First-principles data

According to HSE06, SnCoIrSc [F-43m, cubic] has a density of electronic states g(E) within roughly 0.2 eV on either side of the Fermi level of 0.277 states/eV per atom, a spin polarisation in the vicinity of the Fermi level of 49.58 % and a largest local spin magnetic moment μ_spin of 1.653 μ_B.
According to PBEsol, Cu3AgMo2Ti2 [P4mm, tetragonal] has a formation enthalpy of 0.12 eV per atom.